First-principles data

Q: What does PW91 give for hexagonal-diamond germanium in P6_3/mmc (remark: doubtful)?
A: The Debye temperature from elastic wave velocities is 315.6 K.
As measured, Ge (Fd-3m) has a Debye temperature of 374 K.

Task: estimate the GGA-PBEsol result for rhombohedral InAlO3 in R-3c.
Answer: Debye temperature from elastic wave velocities 539.0 K

Q: What does GGA-PBEsol give for orthorhombic ordered Hf0.25Zr0.75N in Cmmm?
A: The Debye temperature from elastic wave velocities is 616.5 K.

Q: What does GGA-PBE give for orthorhombic ordered Ca0.5Sr0.5ZrO3 in Pmm2?
A: The Debye temperature from elastic wave velocities is 435.5 K.

Task: estimate the GGA-PBEsol result for monoclinic ordered Mg0.75Zn0.25Se in C2/m.
Answer: Debye temperature from elastic wave velocities 363.9 K

Q: What does GGA-PBEsol give for cubic VNiSi in F-43m?
A: The Debye temperature from elastic wave velocities is 524.4 K.

Task: estimate the PET-OMat-S (machine-learned potential) result for In2GaAlSb4 in Cm.
Answer: Debye temperature from elastic wave velocities 214.9 K

Q: What does GGA-PBEsol give for CuCNSe in R3m?
A: The Debye temperature from elastic wave velocities is 253.3 K.

Q: What does r²SCAN give for wurtzite GaAs in P63mc?
A: The Debye temperature from elastic wave velocities is 347.9 K.
Experiment gives GaAs (F-43m) a Debye temperature of 360 K (300 K).

Task: estimate the GGA-PBEsol result for Ge3Si3N8 in R3.
Answer: Debye temperature from elastic wave velocities 769.2 K

Task: estimate the GGA-PBEsol result for Ti in Fm-3m.
Answer: Debye temperature from elastic wave velocities 367.1 K
In experiments on Ti (α, P63/mmc), the Debye temperature is 420 K (calorimetric).

Task: estimate the PET-OMat-S (machine-learned potential) result for monoclinic InGaAlN3 in Cm.
Answer: Debye temperature from elastic wave velocities 563.8 K

Q: What does GGA-PBE give for trigonal ordered In0.25Sc0.25Al0.5N in P3m1?
A: The Debye temperature from elastic wave velocities is 571.3 K.

Task: estimate the GGA-PBEsol result for Cd4Zn2SeS5 in P3m1.
Answer: Debye temperature from elastic wave velocities 237.9 K

Q: What does PET-OMAD-S (machine-learned potential) give for In4GaAs5 in Imm2?
A: The Debye temperature from elastic wave velocities is 240.6 K.

Task: estimate the PET-OMAD-S (machine-learned potential) result for rhombohedral Ga7PAs5Sb in R3m.
Answer: Debye temperature from elastic wave velocities 305.0 K